Computed values

[r²SCAN+rVV10] GaBi [P2_1/m, monoclinic]: nearest-neighbour spacing d(Ga–Ga) = 2.75 Å, shortest Ga–Bi bond length = 3.00 Å
[r²SCAN] Ta5Cr4Mn [P4/mmm, tetragonal]: average imaginary part of the interband relative permittivity (800–2500 nm) = 33
[r²SCAN+rVV10] InSb3Se6 [P21/m]: shortest Sb–Se bond length = 2.59 Å, shortest In–Se bond length = 2.70 Å
[r²SCAN+rVV10] Rb2MgHf2Se6 [C2/m, monoclinic]: ⟨q_Bader⟩(Rb) = 0.81 e, ⟨q_Bader⟩(Mg) = 1.69 e, ⟨q_Bader⟩(Hf) = 2.14 e, ⟨q_Bader⟩(Se) = -1.26 e
[r²SCAN+rVV10] C15H12ClF2N3O3 [P-1, triclinic]: formation energy per atom = -0.33 eV atom⁻¹
[r²SCAN] Ti2Mn3Ru [P63/mmc]: PDOS(EF) of titanium 3d orbitals per eV per atom of Ti = 0.67, PDOS(EF) of manganese 3d orbitals per eV per atom of Mn = 0.36, PDOS(EF) of ruthenium 4d orbitals per eV per atom of Ru = 0.32
[r²SCAN+SOC] KNa2AsS4 [I-42m]: spin-splitting energy ΔE (VB) = 0.00 meV, energy separation of the spin-split conduction bands = 0.00 meV
[r²SCAN] CaRh2Zn2 [P4/mbm, tetragonal]: ρλ product along the least favorable axis = 20.8 ×10⁻¹⁶ Ω m²